DFT results

## monoclinic GaAlNb2 in No. 15
r2SCAN results
density: 7.029 g/cm³
mean distance to the nearest neighbour: 2.543 Å

## orthorhombic Cu4Au2Pt in No. 65
MACE-MPA-0 (machine-learned potential) results
lowest optical phonon at the zone centre (negative if imaginary): 15.00 cm⁻¹